harmonic transition-state theory on rev-vdW-DF2 run on loss of one F atom from adsorbed CF₃ to the W(110) surface, leaving CF₂* and F* (remark: this method missed its lab check on barriers; further bonds break past the saddle) finished: log10 of the forward rate constant in s⁻¹ (200 °C) = 12.4, log10 of the forward rate constant in s⁻¹ (300 °C) = 12.5, log10 of the forward rate constant in s⁻¹ (400 °C) = 12.5, log10 of the backward rate constant in s⁻¹ (300 °C, per site at unit coverages) = 2.7
harmonic transition-state theory on rev-vdW-DF2 run on reaction Ru(EtCp)(dmpd)* → Ru(cyclo[C(CHCH3)CHCHCHCH])(dmpd)* + H* on Ru(0001) precovered with 0.6 dmpd per nm², 1.59 nm² cell, dmpd: 2,4-dimethylpentadienyl (remark: this method missed its lab check on clean surfaces' barriers; may be too fast, as any rise to the separated fragments isn't counted) finished: log10 of the forward rate constant in s⁻¹ (200 °C) = 10.6, log10 of the forward rate constant in s⁻¹ (300 °C) = 11.0, log10 of the forward rate constant in s⁻¹ (400 °C) = 11.3